Calculated properties

HISS gives tetragonal yttrium dicarbide a wavenumber of the lowest-lying optical phonon at the Brillouin zone centre (negative if imaginary) of 337.8 cm⁻¹. r2SCAN gives CaMgYWO6 (Cm) a wavenumber of the lowest-lying optical phonon at the Brillouin zone centre (negative if imaginary) of 123.8 cm⁻¹. PET-OMat-S (machine-learned potential) predicts that ZnMoNbTi (P4mm) has a wavenumber of the lowest-lying optical phonon at the Brillouin zone centre (negative if imaginary) of 130.9 cm⁻¹. PET-OMat-S (machine-learned potential) gives Y2IrSi (Amm2) (-2% uniaxial strain along [001]) a wavenumber of the lowest-lying optical phonon at the Brillouin zone centre (negative if imaginary) of 92.29 cm⁻¹.